First-principles data

We ran r2SCAN+rVV10 on MoO2Cl2 adsorbed on a full inhibitor layer of ethanol (bound by EtOH → C2H5O* + ½ H2; 5.4 per nm²) on bare Co(0001) slab (1.47 nm² supercell) (remark: it binds more strongly between the inhibitors; the adsorbed precursor is ionized, so this holds only at about one per cell) and found that its shortest distance from the molecule's Mo to an inhibitor's H is 3.10 Å, its height of the precursor Mo atom above the topmost heavy atom of the undisturbed layer is 2.5 Å and its net charge of the adsorbed molecule by Bader charge analysis is -0.50 e.
When MoO2Cl2 adsorbed on a full inhibitor layer of trimethoxy(propyl)silane (bound by Si(nPr)(OMe)3 → SiC6H15O3* + ½ H2; 1.8 per nm²) on bare Pt(111) slab (1.67 nm² supercell) is calculated with r2SCAN+rVV10, the shortest distance from the molecule's Mo to an inhibitor's H is 3.06 Å, the height of the precursor Mo atom above the topmost heavy atom of the undisturbed layer is 0.5 Å and the net charge of the adsorbed molecule by Bader charge analysis is -0.31 e.
When MoOCl4 adsorbed on a full inhibitor layer of butylphosphonic acid (bound by BuPO3H2 → PC4H10O3* + ½ H2; 5.6 per nm²) on clean TiN (100) facet (1.78 nm² supercell) is calculated with r2SCAN+rVV10 (remark: the adsorbed precursor is ionized, so this holds only at about one per cell), the shortest distance from the molecule's Mo to an inhibitor's H is 2.89 Å, the height of the precursor Mo atom above the topmost heavy atom of the undisturbed layer is 3.1 Å and the net charge of the adsorbed molecule by Bader charge analysis is -0.65 e.
We ran r2SCAN+rVV10 on Mo(C6H6)2 adsorbed on a full inhibitor layer of butanethiol (bound by BuSH → C4H9S* + ½ H2; 5.9 per nm²) on bare Mo(110) slab (1.54 nm² supercell) and found that its shortest distance from the molecule's Mo to an inhibitor's H is 3.24 Å, its height of the precursor Mo atom above the topmost heavy atom of the undisturbed layer is 3.7 Å and its net charge of the adsorbed molecule by Bader charge analysis is 0.02 e.
When MoO2Br2 adsorbed on a full inhibitor layer of (dimethylamino)trimethylsilane (bound by SiMe3(NMe2) + H* → SiC3H9* + C2H7N; 2.8 per nm²) on amorphous SiO2 with 4.1 OH per 100 Å² of surface (1.45 nm² supercell) is calculated with r2SCAN+rVV10 (remark: one patch of a glass that a learned potential made; the slab has a lower form), the shortest distance from the molecule's Mo to an inhibitor's H is 3.23 Å, the height of the precursor Mo atom above the topmost heavy atom of the undisturbed layer is 0.7 Å and the net charge of the adsorbed molecule by Bader charge analysis is -0.01 e.